Crystal, Case, Method, Remark, Result
Al(Me-amd)Cl2 adsorbed on Al/Cu-terminated θ-CuAl2(101), "Me-amd: N,N'-dimethylacetamidinate", RPBE//rev-vdW-DF2, "the same calculation in rev-vdW-DF2 missed its lab check; some starts fell apart, so it may be short-lived", "adsorption energy, with more negative values meaning stronger binding -0.08 eV; E_f [Al(s)/CH4(g)/NH3(g)/HCl(g)/H2(g) references] 1.93 eV"
MoO2Cl2 adsorbed on amorphous Ta2O5 with 4.7 OH per nm², "coverage 0.79 per nm², intact", RPBE-D3//r²SCAN+rVV10, "not checked against measurements; distant slab atoms move, so it may depend on the cell's size; one small patch, and a learned potential made the glass; the surface is metastable, as it has a lower form", E_ad (negative values indicate attraction to the surface) -1.15 eV
adsorbed N2 on Ru(0001) bearing 2.9 preadsorbed trimethylenemethane (tmm) units per nm², "1.02 nm² cell, tmm: trimethylenemethane", RPBE//rev-vdW-DF2, the same calculation in rev-vdW-DF2 missed its lab check on clean surfaces, "adsorption energy, with more negative values meaning stronger binding 0.45 eV; change in adsorption energy relative to the clean surface (positive = weaker binding) 0.76 eV"
"Pt(MeCp)Me3 adsorbed on Ge(100)-(2×1), with one Cl on each dimer atom", "coverage 0.78 per nm², intact", HSE06-D3//r²SCAN+rVV10, not checked against measurements, E_ad (negative values indicate attraction to the surface) -0.55 eV
HCl adsorbate on a tetragonal WSi2(112) slab with Si termination and a pre-existing F adlayer of 12.1 atoms nm⁻², surface cell area 1.24 nm², r²SCAN+rVV10//rev-vdW-DF2, the same calculation in rev-vdW-DF2 missed its lab check on clean surfaces; the surface itself rearranges; the layer has a lower arrangement that the search missed; the search may have missed a lower arrangement of the layer; may include a further rebuilding of the surface, "adsorption energy, with more negative values meaning stronger binding -0.30 eV; change in adsorption energy relative to the clean surface (positive = weaker binding) -0.01 eV"
Sc(N(CH3)2)3 adsorbed on Al/Sc-terminated Al3Sc(111) precovered with 3.4 N(CH3)2 per nm², 2.03 nm² cell, optB88-vdW//rev-vdW-DF2, "the same calculation in rev-vdW-DF2 missed its lab check on clean surfaces; the layer rearranges into a higher form than its reference, and a lower one may exist; an adsorbed state may be short-lived", "adsorption energy, with more negative values meaning stronger binding -1.45 eV; change in adsorption energy relative to the clean surface (positive = weaker binding) 1.48 eV"
CH4 adsorbed on a bare anatase TiO2(001) slab, "intact molecule, surface coverage 0.78 nm^-2", HSE06-D3//r²SCAN+rVV10, "the real surface's reconstruction is left out; the surface is metastable, as it has a lower form", E_ad (negative values indicate attraction to the surface) -0.23 eV
"BF3 adsorbed on hydroxylated wurtzite ZnO(0001), with 5.6 bridging OH per nm²", "coverage 0.92 per nm², intact", ωB97M-V//r²SCAN+rVV10, not checked against measurements; the slab has an unscreened polarization field; a bond of the surface opens, E_ad (negative values indicate attraction to the surface) -2.36 eV
"Si2Cl6 adsorbed on hydroxylated monoclinic HfO2(-111), with 2.3 terminal OH, 2.3 bridging OH and 2.3 H2O per nm²", "coverage 0.76 per nm², intact", RPBE-D3//r²SCAN+rVV10, "not checked against measurements; at best metastable, as a reacted form is lower in r2SCAN+rVV10; a bond of the surface opens", E_ad (negative values indicate attraction to the surface) -1.00 eV
atomic N adsorbed on α-cristobalite SiO2(101) with 4.9 Si-H per nm², 0.61/nm² coverage, rev-vdW-DF2//r²SCAN+rVV10, "not checked against measurements; at best metastable, as a reacted form is lower in r2SCAN+rVV10; a bond of the surface opens", E_ad (negative values indicate attraction to the surface) -0.73 eV; adsorption energy relative to ½ N2 4.43 eV
Mo(CO)6 adsorbed at a hydroxylated β-Ga2O3(010) surface with 5.8 singly coordinated and 5.8 bridging OH per nm², "intact molecule, surface coverage 0.73 nm^-2", r²SCAN+rVV10, not checked against measurements, E_ad (negative values indicate attraction to the surface) -0.77 eV
TiCpCl3 adsorbed on Si-terminated C54-TiSi2(111) precovered with 8.8 Si per nm², surface cell area 1.36 nm², r²SCAN+rVV10//rev-vdW-DF2, the same calculation in rev-vdW-DF2 missed its lab check on clean surfaces, "adsorption energy, with more negative values meaning stronger binding -0.59 eV; change in adsorption energy relative to the clean surface (positive = weaker binding) 0.00 eV"
"ZnEt2 adsorbed on fluorinated rutile SnO2(110), with 4.7 terminal F and 4.7 bridging F per nm²", "coverage 0.78 per nm², intact", rev-vdW-DF2//r²SCAN+rVV10, "not checked against measurements; its spin isn't that in which it was relaxed; the gap nearly closes, so it's sensitive to the cell and method; depends on the slab's thickness; at best metastable, as a reacted form is lower in r2SCAN+rVV10", E_ad (negative values indicate attraction to the surface) -1.81 eV
CoH(PF3)4 adsorbed on the mixed cobalt/silicon-terminated (100) face of CoSi already covered with 5.1 CH3 species per square nanometer, surface cell area 1.56 nm², r²SCAN+rVV10//rev-vdW-DF2, the same calculation in rev-vdW-DF2 missed its lab check on clean surfaces; it may split as it lands; the slab's lower magnetic state isn't used, "adsorption energy, with more negative values meaning stronger binding -0.53 eV; change in adsorption energy relative to the clean surface (positive = weaker binding) 0.31 eV"
Ni(dmap)2 adsorbed on Al-terminated Ni2Al3(10-11), dmap: 1-dimethylamino-2-propoxide, RPBE//rev-vdW-DF2, the same calculation in rev-vdW-DF2 missed its lab check, "adsorption energy, with more negative values meaning stronger binding -3.44 eV; E_f [Ni(s)/CH4(g)/H2O(g)/NH3(g)/H2(g) references] 9.14 eV"
TiF4 adsorbed on Al-terminated γ-TiAl(110) precovered with 8.8 CH3 per nm², surface cell area 1.37 nm², rev-vdW-DF2, "this method missed its lab check on clean surfaces; the surface itself rearranges; the layer rearranges into a higher form than its reference, and a lower one may exist; the layer has a lower arrangement that the search missed; the search may have missed a lower arrangement of the layer; may include a further rebuilding of the surface; the layer is metastable", "adsorption energy, with more negative values meaning stronger binding -1.87 eV; change in adsorption energy relative to the clean surface (positive = weaker binding) 0.63 eV"